Simulation summary

NH3-mediated Ti–O bond hydrolysis in Ti(OH)3–OTi(OH)3 (TiO2 cluster model) in water, explicit solvation by 3 extra waters, 1 molar etchant, hydrolytic mechanism by r²SCAN-D4/SMD//B3LYP-D4 (remark: this method missed its lab check; the change with temperature is unreliable; the metal has fewer neighbors than in many solids, so may react far more easily than its film; the metal may hold too few waters; ωB97M-V's barriers on metals are below measured ones; forms with a further bridge, which can be much lower, were left out) => log10 of the pseudo-first-order Eyring rate constant per bond in s⁻¹ at 80 °C and 1 mol/L etchant 6.7
aqueous-phase reaction of HF with SiH2(OH)-SiH2OH (Si cluster model) that breaks the Si-Si bond, 3 added explicit waters, c(etchant) = 1 mol/L, along the associative path by PBE0-D3(BJ)/SMD//B3LYP-D4 (remark: this method missed its lab check; the change with temperature is unreliable) => log10 of the pseudo-first-order Eyring rate constant per bond in s⁻¹ at 80 °C and 1 mol/L etchant 0.6
aqueous-phase Si–O bond scission in the SiO2 model cluster Si(OH)2F-OSiH3 by H2O with the assistance of ethylenediamine (EDA), 3 added explicit waters, c(etchant) = 1 mol/L, along the associative path by r²SCAN-D4/SMD//B3LYP-D4 (remark: this method missed its lab check; the change with temperature is unreliable) => log10 of the pseudo-first-order Eyring rate constant per bond in s⁻¹ at 80 °C and 1 mol/L etchant 6.6
Ge–Si bond-breaking reaction in the etching of SiGe by aqueous HF2⁻ with NH4⁺, modeled by the Ge(SiH3)(OH)2-SiH3 cluster, microsolvated by 3 additional H2O, c(preassociated etchant) = 1 mol/L, associative path by ωB97M-V/C-PCM//B3LYP-D4 (remark: this method missed its lab check; the change with temperature is unreliable; ωB97M-V's barriers for Ge and SiGe are far above those from measured etch rates) => base-10 logarithm of the per-bond Eyring rate in s⁻¹ at 80 °C and a pre-associated etchant concentration of 1 mol L⁻¹ -8.3